First-principles data

formula  space group  theory  electrons per atom (filled shells, Er 5d)  electrons per atom (filled shells, P 3p)  electrons per atom (filled shells, Se 4p)  band centre from the valence band top (filled shells, Se 4p) [eV]
triclinic ErPSe4  P-1, triclinic  r2SCAN+rVV10  1.8  2.9  4.4  -2.28